| Compound | Space group | Case | Method | Calculated bandgap energy [eV] |
|---|---|---|---|---|
| rhombohedral BaPbF6 | R-3 | applied [1-100]–[0001] shear of +2.25% | DFT-HSE06 | 5.38 |